Task: estimate the hybrid DFT (HSE06) result for the Cd2CuP2O8 (001) surface (P-1) (13.0 Å thick).
Answer: ionization energy 7.8 eV

Q: What does HSE12s give for the InB3N4 (11-20) surface (P3m1) (4.1 Å thick) (remark: doubtful: this k-mesh is coarse for a metal)?
A: The ionization energy is 5.6 eV.

Q: What does DFT (r2SCAN) give for the ScCuSe2 (11-20) surface (P3m1) (3.9 Å thick)?
A: The ionization energy is 5.4 eV.

Task: estimate the hybrid DFT (HSE06) result for the LaInOSe2 (100) surface (P4/nmm) (6.1 Å thick).
Answer: ionization energy 4.7 eV